Simulation summary

Calculations on N₂* cracking to 2 atomic N* on a CoAl(110) slab with an Al/Co mixed termination with harmonic transition-state theory on optB88-vdW//rev-vdW-DF2 (remark: the same calculation in rev-vdW-DF2 missed its lab check on barriers) yield a log10 of the rate constant of the forward reaction in s⁻¹ at 200 °C of -9.7, a log10 of the rate constant of the forward reaction in s⁻¹ at 300 °C of -5.9, a log10 of the rate constant of the forward reaction in s⁻¹ at 400 °C of -3.2, a log10 of the reverse rate constant in s⁻¹ at 300 °C, per site at unit coverages of -10.3 and a common logarithm of the reaction probability per molecule striking the surface from the gas at 300 °C of -14.0. With PBEsol on rescaled r2SCAN geometries, we obtain for ZrN (Fm-3m) (remark: not checked against measurements) a bulk ballistic conductance per unit area along [011] at 300 K of 1.14 ×10¹⁵ S/m². Calculations on an extra Ru atom in organosilicate glass (SiCOH) with one methyl group to three Si (charge +2, Fermi level at mid-gap, mean over cells' lowest sites) with DD-PBE0 on r2SCAN geometries (remark: not checked against measurements; the glass is a bond-switching model; this method may prefer other sites) yield a solution energy relative to an isolated Ru atom of 0.11 eV. With one-shot HSE06 on r2SCAN+rVV10 orbitals and geometries, we obtain for an M-phase (P21/c) HfO₂ (-101) film with 8 layers of metal ions and vacuum on both sides (with 1 HF taken up on each face per 35 Å² cell) (remark: not checked against measurements; sensitive to the arrangement of H; the k-mesh can miss a band edge) an electron affinity measured from the bulk E_C to the mean of the two surface vacuum levels of 2.66 eV. With PBE0-D3(BJ)//ωB97X-D3(BJ), we obtain for the gas-phase ion-pair formation e⁻ + SiMe3(iBu) → SiMe3⁻ + iBu⁺ (rearranged) + e⁻ (remark: not checked against measurements) an E_th (thermochemical, 0 K) of 9.33 eV. With r2SCAN+rVV10, we obtain for the reaction Si-O + NH3 → Si-NH2 + H-O of one molecule with one Si-O bond in amorphous silicon oxyfluoride (SiOF) whose F atomic fraction is 7% (represented by Si₃₆F₈O₆₈) (at one 1.62 Å bond picked as typical, with the attacked Si bonded to 4 O, and the leaving O to 2 Si at an angle of 150° to the bond) (remark: this method missed its lab check on reaction energies; the glass is a bond-switching model) a Δ_rG at 25 °C and gas partial pressures of 1 bar each of 1.29 eV, a Δ_rG at 400 °C and gas partial pressures of 1 bar each of 1.93 eV and a Δ_rG at 900 °C and gas partial pressures of 1 bar each of 2.73 eV. With a collision-limit estimate on CCSD(T)//PBE0-D3(BJ), we obtain for the gas-phase reaction LaCp2(iPr) → LaCp2 + iPr (remark: not checked against measurements; a large T1 diagnostic) an upper limit of log10 k∞ (k∞ in s⁻¹) at 200 °C of -7.5, an upper limit of log10 k∞ (k∞ in s⁻¹) at 300 °C of -2.8 and an upper limit of log10 k∞ (k∞ in s⁻¹) at 400 °C of 0.6. With RPBE//rev-vdW-DF2, we obtain for *SiCl₃F → *SiCl₃ + *F on NiSi₂(111) (Si-terminated) (remark: only an estimate, as no saddle converged) a transition-state level on the energy profile, with the gas-phase reactant as zero of 1.20 eV.